When the reaction O-Ga(NMe2)2* + NH3 → O-Ga(NH2)(NMe2)* + HNMe2 (co-reactant's ligand exchange; following O-H* + Ga(NMe2)3 → O-Ga(NMe2)2* + HNMe2; the grafted Ga is bonded to one O and one OH of the surface) on α-cristobalite SiO₂(101) surface with 4.9 single silanol groups/nm² (1.63 nm² cell) is calculated with HSE06-D3(BJ)//r2SCAN+rVV10 (remark: not checked against measurements; includes a rearrangement of the surface), the E_ads before reaction (negative = bound) is -0.88 eV.